Computed values

We ran optB88-vdW//rev-vdW-DF2 on the loss of one H atom from adsorbed RhH(CO)₄ to the Rh(111) surface, leaving Rh(CO)₄* and H*, at a CO precoverage of 6.0 per nm² (surface cell area 1.01 nm²) (remark: the same calculation in rev-vdW-DF2 missed its lab check on clean surfaces' barriers; the layer rearranges into a higher form than its reference, and a lower one may exist; any barrier to entering the layer is left out) and found that its transition-state energy relative to the gas-phase reactant is -3.04 eV.

We ran RPBE//rev-vdW-DF2 on the reaction Ru(C6H6)(chd)* → Ru(chd)* + C6H6* on Ru(10-15) precovered with 5.9 O per nm² (1.69 nm² cell, chd: 1,3-cyclohexadiene) (remark: the layer rearranges into a higher form than its reference, and a lower one may exist; the search may have missed a lower arrangement of the layer) and found that its transition-state energy relative to the gas-phase reactant is 0.09 eV.

When the reaction Ir(MeCp)(chd)* → Ir(MeCp)* + chd* on Ir(211) precovered with 7.7 NH per nm² (1.82 nm² cell, chd: 1,3-cyclohexadiene) is calculated with rev-vdW-DF2 (remark: this method missed its lab check on clean surfaces' barriers; the barrier may be far too high, as the path may not begin at the reactant's lowest pose; a lower path may have been missed; DFT didn't follow the whole path), the transition-state energy relative to the gas-phase reactant is 0.20 eV.

When H abstraction from H₂O* to give OH* and H* on Mo(321) bearing 1.2 PhEt per nm² (1.67 nm² cell, PhEt: ethylbenzene) is calculated with optB88-vdW//rev-vdW-DF2 (remark: the same calculation in rev-vdW-DF2 missed its lab check on clean surfaces' barriers; any barrier to entering the layer is left out), the transition-state energy relative to the gas-phase reactant is -0.41 eV.